Calculated properties

Ge (germanium), Ta$_{\mathrm{Ge}}$, defect density 1e20 cm-3, -1 charge state, 2 unpaired spins, 300 K, BTE-RTA, electron-phonon scattering not included | HSE06 (partly with r2SCAN force constants) + T-matrix and Boltzmann transport (remark: the same calculation in r2SCAN missed its lab check on dopants that give free carriers; leaves out scattering by the defect's spin or reorientation; from a small supercell, whose images affect the defect strongly) | upper cutoff frequency for 50% of the cumulative phonon thermal conductivity 0.97 THz | MFP below which phonons contribute 50% of the lattice thermal conductivity 810 nm
Si at the hcp Ru Σ13 (31$\bar{4}$0)[0001] symmetric tilt boundary, on a Ru site at a distance of 0.7 Å from the grain boundary plane, 1 solute atom per 0.83 nm² of boundary | r²SCAN (remark: this method missed its lab check) | ΔE$_{seg}$ (bulk Ru substitutional reference, negative = exothermic segregation) -0.66 eV
NiScB$_4$ (Pbam), r2SCAN-relaxed structure, c < a < b | GGA-PBEsol | Sharvin conductance per unit area through the (111) plane 0.537 ×10¹⁵ S/m²
single Cu adatom at an A-type step on Cu(111) with 50% Bi in the edge row, at every other site | RPBE (remark: the same calculation in r2SCAN+rVV10 missed its lab check on metal adatoms; the adatom is metastable, as it's lower once it enters or rearranges the surface; the added element's arrangement is assumed) | adsorption energy of the adatom attached to the step from the lower terrace, free-atom reference (negative = bound) -2.623 eV
interstitial O in amorphous In2O3, at a site where it rests at charge 0 as a peroxide ion, with O bonded to In at 2.22 Å, In at 2.28 Å, In at 2.34 Å, and O bonded to In at 2.15 Å, In at 2.51 Å | HSE06 (relaxed in HSE06) (remark: a learned potential made the glass; not checked against measurements, and a related check on crystals missed; one site in one model) | effective electron–electron correlation energy U -0.50 eV
amorphous In-Zn mixed oxide with a molar In-to-Zn ratio of 1:1, Zn atom (bonded to 4 O; 3.36 Å from the defect) at an O vacancy (charge 0; the missing O was bonded to 1 In and 3 Zn; nearest metals Zn at 1.5 Å, Zn at 1.7 Å, Zn at 1.7 Å, Zn at 2.7 Å and In at 3.0 Å) | r²SCAN (remark: not checked against measurements; a learned potential made the glass; it may ionize in a larger cell; includes a lasting rearrangement of the glass; with the core hole its sign may differ) | initial-state contribution to the Zn 1s binding energy shift from the average over Zn atoms in the defect-free film 0.15 eV | change in the atom's initial-state Zn 1s binding energy on introducing the defect 0.03 eV
hydroxylated α-cristobalite SiO$_2$(101) (single silanols, 4.9 OH/nm²), O atom (in C9H17N2O3Zr; bonded to H and O; accepting an H bond from O, donating an H bond to O) of the adsorbed product of the step O-Zr(C5H5)(NMe2)2* + O3 → O-Zr(C5H5)(NMe2)(NMeCH2-OOOH)* (earlier: ZrCp(NMe2)3 binds at O-H and loses NMe2 as HNMe2), areal coverage of 0.61 per square nanometer | HSE06 ΔSCF on r2SCAN+rVV10 geometries (remark: its lab check passed, but had no case like this; the product may have lower forms; less sure, as electrons probably drifted into a level that the hole pulls down) | O 1s XPS binding energy referred to the vacuum level of the surface before adsorption and calibrated to a single measured peak 539.25 eV | ΔE$_B$(O 1s) relative to the substrate line 1.30 eV
bare NiSi(010), in the setting Pnma, whose b is the shortest axis, C atom (in C4F5; bonded to 2 F and C) of reacted hexafluorobutadiene (split into C4F5 (on Ni and Si) and F (on Si)), coverage 0.89 per nm² | PBEsol ΔSCF on r2SCAN+rVV10 geometries (remark: its lab check passed, but had no case like this; the thin slab distorts; the surface is metastable, as it has a lower form; other products may be lower) | binding energy of the C 1s photoemission line (zero at the Fermi level, calibrated using one measured line) 287.37 eV